Relaxed structures from a DFT study of Au on B's site at the B core of the 90° Shockley partial in BAs (F-43m)

They can include metastable forms and reference structures, such as a clean host or a free molecule. Learned potentials proposed many of the starting structures, and made any amorphous part.

The defect in the dipole's cell (As288AuB287, charge -2), relaxed in r2SCAN:
576
Lattice="16.5858 -16.6472 0.0114 18.557 16.6472 -0.0169 0 0 13.5337" pbc="T T T"
As 17.35 -14.207 0.023
B 19.266 -13.503 0.011
As 13.291 -11.448 0.017
As 19.167 -11.427 0.011
B 15.243 -10.74 0.018
B 21.079 -10.693 0.009
As 9.28 -8.698 0.014
As 15.206 -8.657 0.017
As 21.045 -8.641 0.011
B 11.252 -7.974 0.005
B 17.163 -7.965 0.016
As 17.18 -5.888 0.02
As 22.989 -5.905 0.006
B 24.933 -5.251 0.018
B 7.264 -5.203 0.023
B 13.258 -5.177 0.017
B 19.142 -5.196 0.016
As 24.962 -3.208 0.017
As 30.65 -3.215 0.001
As 7.199 -3.123 0.03
As 13.335 -3.087 0.023
As 19.226 -3.123 0.021
B 26.904 -2.593 0.031
B 3.216 -2.446 0.027
B 15.35 -2.414 0.023
B 21.193 -2.436 0.013
As 21.382 -0.365 0.013
As 32.371 -0.374 0.01
As 15.568 -0.339 0.041
B 30.428 0.297 0.013
B 1.022 0.353 0.044
B 17.555 0.35 0.025
As 17.791 2.422 0.024
As 30.002 2.365 0.017
B 19.781 3.112 0.02
B 31.944 3.122 0.012
B 14.01 3.187 0.03
As 14.083 5.239 0.018
As 19.887 5.186 0.015
B 27.838 5.824 -0.004
B 16.025 5.908 0.017
B 21.872 5.865 0.013
B 10.257 5.97 -0.003
As 21.902 7.949 0.009
As 10.254 8 -0.004
As 16.055 7.967 0.012
B 12.198 8.649 0.003
B 23.874 8.637 0.006
B 17.995 8.658 0.009
As 12.188 10.684 0.003
As 17.976 10.728 0.007
As 23.857 10.731 0.004
B 14.11 11.382 -0.004
B 19.913 11.423 0.006
As 19.838 13.5 0.009
B 15.951 14.181 0.001
As 3.018 -0.348 0.06
B 6.776 0.369 0.131
As 12.076 2.574 0.054
As 27.14 -0.591 0.165
B 11.604 0.59 0.35
B 9.977 0.58 1.12
As 10.309 -3.02 1.616
As 29.431 -0.54 1.579
As 9.337 2.558 1.568
As 14.416 -14.218 1.714
B 16.343 -13.503 1.712
As 16.243 -11.43 1.708
As 22.047 -11.395 1.688
B 12.256 -10.791 1.707
B 18.179 -10.732 1.703
As 12.236 -8.679 1.702
As 18.141 -8.659 1.705
As 23.932 -8.635 1.685
B 8.293 -7.986 1.71
B 14.21 -7.971 1.71
B 20.08 -7.954 1.703
B 25.874 -7.989 1.699
As 25.871 -5.963 1.701
As 8.294 -5.866 1.705
As 14.227 -5.876 1.715
As 20.096 -5.89 1.706
B 27.807 -5.321 1.714
B 16.21 -5.194 1.713
B 22.044 -5.207 1.701
B 10.28 -5.139 1.664
As 27.805 -3.302 1.726
As 4.244 -3.113 1.721
As 16.292 -3.113 1.722
As 22.115 -3.141 1.705
B 29.696 -2.564 1.687
B 24.068 -2.481 1.71
B 6.202 -2.377 1.742
B 12.387 -2.354 1.702
B 18.281 -2.424 1.715
As 24.21 -0.397 1.692
As 18.468 -0.35 1.727
B 20.46 0.336 1.713
B 26.197 0.275 1.74
B 33.246 0.344 1.705
B 14.697 0.366 1.747
As 26.736 2.298 1.711
As 14.906 2.444 1.721
As 20.736 2.404 1.71
As 3.653 2.451 1.702
B 28.872 2.967 1.694
B 16.865 3.127 1.717
B 22.775 3.069 1.704
B 5.532 3.192 1.673
B 11.187 3.324 1.711
As 28.829 5.103 1.69
As 16.967 5.199 1.708
As 22.854 5.155 1.702
As 11.21 5.326 1.705
B 24.859 5.815 1.697
B 13.148 5.946 1.705
B 18.928 5.889 1.706
B 7.365 5.983 1.655
As 24.877 7.934 1.694
As 13.161 7.981 1.7
As 18.965 7.964 1.702
B 15.091 8.663 1.701
B 20.924 8.656 1.699
As 15.071 10.717 1.699
As 20.908 10.738 1.699
B 16.993 11.42 1.697
B 22.863 11.445 1.696
As 16.918 13.487 1.695
B 18.829 14.196 1.695
As 18.626 16.29 1.701
As 12.737 -0.28 1.799
B 3.973 0.369 1.771
As 6.045 -0.271 1.898
As 9.874 -0.235 3.096
B 9.409 -2.302 3.312
B 8.352 3.291 3.271
As 8.332 5.312 3.325
As 17.332 -14.207 3.406
B 19.245 -13.493 3.401
As 13.282 -11.456 3.397
As 19.154 -11.426 3.396
B 15.236 -10.746 3.398
B 21.073 -10.717 3.386
As 9.281 -8.703 3.397
As 15.203 -8.663 3.399
As 21.038 -8.657 3.39
B 11.249 -7.964 3.392
B 17.16 -7.968 3.397
B 22.968 -7.968 3.381
As 17.179 -5.891 3.401
As 22.972 -5.927 3.39
As 11.257 -5.845 3.381
B 24.911 -5.294 3.388
B 13.25 -5.164 3.41
B 19.139 -5.194 3.398
B 7.31 -5.128 3.4
As 24.936 -3.269 3.393
As 30.625 -3.197 3.404
As 13.307 -3.066 3.426
As 19.224 -3.123 3.403
As 7.298 -2.989 3.399
B 26.851 -2.601 3.404
B 3.19 -2.439 3.4
B 15.336 -2.408 3.421
B 21.191 -2.439 3.401
As 21.377 -0.367 3.414
As 32.272 -0.381 3.361
As 2.955 -0.345 3.41
B 23.361 0.289 3.42
B 30.26 0.293 3.352
B 0.974 0.351 3.403
B 17.546 0.351 3.434
As 17.795 2.424 3.409
As 23.718 2.351 3.421
As 29.969 2.368 3.375
As 12.034 2.489 3.395
As 6.475 2.561 3.387
B 25.812 2.997 3.425
B 13.982 3.147 3.407
B 19.785 3.114 3.4
B 31.925 3.111 3.378
As 25.842 5.111 3.407
As 14.067 5.212 3.396
As 19.892 5.191 3.395
B 27.839 5.823 3.388
B 16.014 5.894 3.398
B 21.878 5.873 3.391
B 10.252 5.981 3.385
As 10.251 8.002 3.388
As 16.046 7.959 3.392
As 21.912 7.962 3.388
B 12.195 8.645 3.392
B 17.988 8.654 3.392
B 23.89 8.659 3.384
As 12.183 10.675 3.393
As 17.967 10.726 3.389
As 23.885 10.771 3.382
B 14.096 11.394 3.393
B 19.904 11.423 3.387
As 19.821 13.499 3.385
B 15.928 14.183 3.381
As 26.616 -0.588 3.515
As 15.548 -0.334 3.464
B 11.81 0.399 3.485
B 6.934 0.563 3.675
B 8.57 0.561 4.426
As 9.19 2.529 4.946
B 7.369 5.964 5.037
As 14.383 -14.224 5.097
B 16.321 -13.512 5.095
As 16.23 -11.436 5.092
As 22.036 -11.382 5.086
B 12.279 -10.76 5.09
B 18.167 -10.736 5.088
As 12.251 -8.664 5.084
As 18.132 -8.663 5.089
As 23.933 -8.644 5.069
B 8.289 -7.988 5.087
B 14.219 -7.964 5.092
B 20.069 -7.959 5.08
B 25.871 -7.979 5.085
As 25.865 -5.952 5.088
As 8.289 -5.868 5.085
As 14.235 -5.875 5.095
As 20.084 -5.9 5.087
B 27.802 -5.302 5.089
B 16.216 -5.195 5.096
B 22.028 -5.229 5.085
B 10.27 -5.135 5.078
As 27.781 -3.272 5.088
As 22.089 -3.174 5.091
As 4.215 -3.132 5.08
As 16.301 -3.117 5.103
As 10.286 -3.012 5.063
B 24.034 -2.564 5.09
B 29.643 -2.499 5.089
B 6.15 -2.378 5.072
B 18.288 -2.425 5.099
B 12.334 -2.349 5.142
As 24.28 -0.542 5.094
As 18.483 -0.35 5.11
As 29.438 -0.414 5.087
As 5.79 -0.288 5.111
B 20.458 0.342 5.099
B 27.507 0.298 5.086
B 33.163 0.337 5.084
B 3.835 0.367 5.102
As 26.976 2.335 5.084
As 14.888 2.442 5.107
As 20.725 2.411 5.094
As 3.638 2.46 5.081
B 16.859 3.122 5.098
B 22.744 3.087 5.09
B 28.946 3.074 5.082
B 5.521 3.219 5.08
B 11.129 3.187 5.075
As 11.177 5.246 5.072
As 16.963 5.196 5.09
As 22.845 5.168 5.085
As 28.877 5.158 5.078
B 24.844 5.843 5.08
B 13.123 5.904 5.083
B 18.927 5.884 5.087
As 24.87 7.947 5.077
As 13.147 7.952 5.079
As 18.962 7.959 5.082
B 15.081 8.646 5.082
B 20.921 8.648 5.08
As 15.064 10.704 5.079
As 20.9 10.729 5.075
B 16.984 11.419 5.078
B 22.852 11.431 5.072
As 16.906 13.492 5.076
B 18.819 14.196 5.075
As 18.583 16.285 5.074
B 14.58 0.372 5.171
As 12.509 -0.258 5.274
As 8.641 -0.266 6.426
B 9.116 -2.332 6.682
As 26.609 -0.586 6.654
B 25.811 2.997 6.745
B 8.341 3.262 6.674
As 8.321 5.292 6.724
As 17.33 -14.207 6.785
B 19.243 -13.494 6.784
As 13.282 -11.454 6.787
As 19.154 -11.422 6.779
B 15.237 -10.745 6.788
B 21.062 -10.679 6.763
As 9.28 -8.699 6.782
As 15.202 -8.661 6.787
As 21.032 -8.638 6.77
B 11.252 -7.973 6.774
B 17.161 -7.968 6.785
B 22.968 -7.964 6.763
As 11.265 -5.863 6.762
As 17.178 -5.89 6.79
As 22.973 -5.925 6.774
B 24.912 -5.291 6.786
B 7.253 -5.196 6.767
B 13.258 -5.177 6.789
B 19.14 -5.199 6.785
As 24.936 -3.268 6.786
As 30.626 -3.198 6.773
As 7.175 -3.11 6.756
As 13.333 -3.088 6.798
As 19.222 -3.126 6.792
B 26.85 -2.599 6.771
B 3.191 -2.445 6.778
B 15.349 -2.415 6.796
B 21.189 -2.44 6.785
As 2.932 -0.351 6.787
As 21.373 -0.367 6.782
As 32.276 -0.382 6.813
As 15.568 -0.34 6.816
B 0.962 0.348 6.778
B 17.555 0.349 6.8
B 23.358 0.287 6.767
B 30.262 0.294 6.821
B 6.687 0.383 6.772
As 17.791 2.421 6.792
As 23.717 2.35 6.758
As 29.97 2.368 6.79
As 6.482 2.488 6.76
As 12.067 2.564 6.805
B 19.781 3.111 6.789
B 31.926 3.112 6.781
B 14.003 3.182 6.788
As 25.841 5.112 6.756
As 14.078 5.233 6.78
As 19.887 5.185 6.781
B 27.838 5.825 6.767
B 16.02 5.905 6.779
B 21.871 5.864 6.779
B 10.248 5.959 6.758
As 21.901 7.947 6.774
As 10.249 7.99 6.76
As 16.05 7.965 6.774
B 12.193 8.639 6.766
B 23.872 8.636 6.77
B 17.99 8.656 6.772
As 12.182 10.672 6.762
As 17.968 10.726 6.768
As 23.851 10.73 6.765
B 14.095 11.392 6.765
B 19.904 11.42 6.767
As 19.821 13.495 6.763
B 15.929 14.182 6.772
B 11.595 0.579 7.079
B 9.937 0.598 7.749
As 9.339 2.57 8.309
As 22.034 -11.362 8.437
As 23.936 -8.635 8.45
B 10.268 -5.134 8.426
As 10.28 -3.012 8.377
B 6.136 -2.428 8.441
As 5.834 -0.367 8.413
B 26.197 0.275 8.433
B 5.515 3.248 8.417
B 7.37 5.981 8.418
As 14.416 -14.219 8.481
B 16.342 -13.506 8.48
As 16.243 -11.432 8.477
B 12.256 -10.791 8.478
B 18.179 -10.732 8.474
As 12.236 -8.679 8.472
As 18.141 -8.659 8.475
B 8.288 -7.983 8.472
B 14.21 -7.972 8.48
B 20.08 -7.955 8.471
B 25.878 -7.986 8.467
As 25.873 -5.961 8.47
As 8.281 -5.861 8.461
As 14.227 -5.877 8.485
As 20.097 -5.891 8.477
B 27.809 -5.319 8.463
B 16.21 -5.194 8.484
B 22.045 -5.208 8.47
As 27.807 -3.301 8.45
As 4.206 -3.155 8.47
As 16.291 -3.114 8.493
As 22.115 -3.142 8.477
B 29.699 -2.564 8.491
B 24.068 -2.481 8.471
B 12.366 -2.351 8.472
B 18.281 -2.425 8.487
As 18.468 -0.351 8.498
As 24.211 -0.397 8.492
B 20.46 0.336 8.489
B 33.248 0.343 8.47
B 3.881 0.352 8.466
B 14.676 0.369 8.516
As 26.736 2.298 8.459
As 14.895 2.444 8.484
As 20.735 2.404 8.479
As 3.651 2.451 8.459
B 28.872 2.967 8.471
B 16.858 3.125 8.483
B 22.774 3.068 8.475
B 11.188 3.33 8.459
As 28.829 5.104 8.466
As 16.962 5.196 8.472
As 22.853 5.154 8.469
As 11.212 5.332 8.466
B 24.858 5.814 8.467
B 13.149 5.948 8.467
B 18.923 5.884 8.471
As 24.874 7.933 8.461
As 13.162 7.984 8.464
As 18.958 7.957 8.466
B 20.914 8.644 8.464
B 15.092 8.664 8.464
As 15.072 10.718 8.461
As 20.893 10.721 8.46
B 16.993 11.419 8.461
B 22.84 11.417 8.457
As 16.919 13.487 8.459
B 18.831 14.194 8.457
As 18.628 16.288 8.459
As 29.437 -0.541 8.597
As 12.699 -0.275 8.559
As 9.784 -0.251 9.823
As 27.147 -0.591 10.003
B 8.404 3.335 10.04
B 22.981 -7.956 10.149
As 11.25 -5.84 10.145
B 26.906 -2.593 10.145
B 9.364 -2.319 10.084
As 30.003 2.364 10.149
As 6.505 2.704 10.088
B 31.945 3.12 10.149
As 8.37 5.346 10.093
As 23.872 10.754 10.145
As 17.347 -14.21 10.172
B 19.26 -13.502 10.166
As 13.292 -11.451 10.167
As 19.165 -11.428 10.164
B 15.244 -10.743 10.168
B 21.082 -10.71 10.156
As 9.277 -8.698 10.164
As 15.207 -8.661 10.168
As 21.048 -8.65 10.16
B 11.246 -7.961 10.158
B 17.164 -7.967 10.167
As 17.183 -5.89 10.171
As 22.99 -5.908 10.159
B 24.934 -5.253 10.156
B 13.244 -5.161 10.176
B 19.144 -5.195 10.169
B 7.29 -5.141 10.155
As 24.963 -3.208 10.162
As 30.655 -3.211 10.178
As 13.299 -3.062 10.191
As 19.23 -3.124 10.173
As 7.248 -3.007 10.152
B 3.2 -2.457 10.166
B 15.33 -2.407 10.187
B 21.196 -2.437 10.172
As 2.99 -0.36 10.172
As 21.387 -0.365 10.181
As 32.378 -0.372 10.169
As 15.534 -0.332 10.23
B 1.011 0.346 10.168
B 23.369 0.283 10.216
B 30.432 0.297 10.163
B 11.777 0.436 10.242
B 17.539 0.352 10.2
As 23.722 2.346 10.188
As 17.789 2.423 10.176
As 12.023 2.515 10.16
B 25.817 2.98 10.188
B 19.781 3.112 10.168
B 13.98 3.152 10.173
As 25.845 5.103 10.176
As 14.067 5.22 10.162
As 19.888 5.188 10.162
B 27.838 5.825 10.159
B 16.015 5.894 10.163
B 21.874 5.868 10.158
B 10.28 6.015 10.152
As 10.268 8.027 10.155
As 16.047 7.959 10.157
As 21.906 7.954 10.154
B 23.883 8.65 10.15
B 12.208 8.666 10.156
B 17.988 8.651 10.157
As 12.195 10.695 10.154
As 17.969 10.722 10.154
B 14.115 11.389 10.163
B 19.904 11.416 10.153
As 19.828 13.493 10.151
B 15.955 14.183 10.155
Au 7.216 0.365 10.268
B 8.877 0.648 11.519
As 12.251 -8.663 11.85
As 23.944 -8.633 11.838
B 10.264 -5.136 11.844
As 10.277 -3.014 11.827
As 3.675 2.442 11.839
As 9.26 2.619 11.753
B 28.957 3.062 11.849
B 5.552 3.213 11.834
As 28.881 5.153 11.844
As 11.204 5.288 11.844
B 24.845 5.837 11.848
B 7.385 5.973 11.806
As 24.869 7.944 11.844
As 13.159 7.973 11.848
B 20.915 8.639 11.848
As 15.08 10.699 11.847
As 20.894 10.715 11.845
B 16.998 11.417 11.848
B 22.842 11.404 11.84
As 16.933 13.488 11.847
B 18.846 14.195 11.848
As 14.415 -14.221 11.866
B 16.344 -13.507 11.864
As 16.244 -11.433 11.86
As 22.052 -11.381 11.858
B 12.282 -10.758 11.856
B 18.18 -10.735 11.856
As 18.141 -8.662 11.857
B 8.285 -7.983 11.855
B 14.219 -7.963 11.857
B 20.08 -7.96 11.853
B 25.881 -7.961 11.853
As 8.281 -5.863 11.851
As 14.234 -5.874 11.859
As 20.095 -5.897 11.857
As 25.879 -5.928 11.856
B 27.818 -5.286 11.856
B 16.215 -5.193 11.861
B 22.039 -5.214 11.852
As 27.815 -3.254 11.856
As 4.206 -3.173 11.86
As 22.115 -3.16 11.858
As 16.301 -3.116 11.867
B 6.141 -2.472 11.896
B 24.052 -2.495 11.857
B 29.69 -2.501 11.856
B 18.288 -2.424 11.863
B 12.322 -2.344 11.903
As 24.362 -0.476 11.862
As 29.583 -0.399 11.854
As 18.484 -0.35 11.873
B 3.903 0.344 11.874
B 20.461 0.341 11.864
B 27.583 0.268 11.852
B 33.286 0.344 11.86
B 14.561 0.376 11.933
As 26.988 2.303 11.851
As 14.88 2.444 11.875
As 20.726 2.411 11.86
B 16.854 3.122 11.865
B 22.749 3.087 11.856
B 11.177 3.249 11.861
As 16.96 5.196 11.858
As 22.844 5.166 11.852
B 13.142 5.93 11.854
B 18.924 5.881 11.855
As 18.959 7.954 11.85
B 15.095 8.649 11.85
As 18.667 16.291 11.854
As 12.472 -0.25 12.041
As 5.823 -0.441 12.073
As 8.732 -0.273 13.348
B 22.979 -7.951 13.531
As 11.266 -5.865 13.526
B 9.146 -2.347 13.469
B 23.363 0.282 13.505
As 23.721 2.346 13.525
As 6.514 2.47 13.524
B 25.816 2.979 13.515
B 8.361 3.279 13.469
As 25.845 5.103 13.52
As 8.328 5.305 13.502
